r2SCAN gives the Au_Si-O_i complex in silicon (charge 0, Cs symmetry, atom: the defect's O, with 2 Si as neighbours) a Si-O-Si angle of 162 °. r2SCAN predicts that B on C's site next to O on C's site in 4H-SiC in P63mc (4H polytype, charge -1, C1 symmetry, atom: the defect's O, with 2 Si as neighbours) has a Si-O-Si angle of 143 °. r2SCAN predicts that the O_N-O_i complex in beta-silicon nitride (charge 0, Cs symmetry, atom: the defect's O with the longer distance to its nearest Si, with 2 Si as neighbours) has a Si-O-Si angle of 130 °.